Calculated properties

Formula; Case; Theory; Remark; TS Al···O distance (bond cleavage) [Å]; ν_imag of the transition state (magnitude, slab frozen) [cm^-1]; Transition-state net Bader charge of the adsorbate [e]; ZPE correction to the forward barrier [eV]
the reaction Al(acac)(CH3)2* → Al(CH3)2* + acac* on Ni(111); acac: acetylacetonate; rev-vdW-DF2; DFT didn't follow the whole path; 2.65; 92; -0.16; -0.04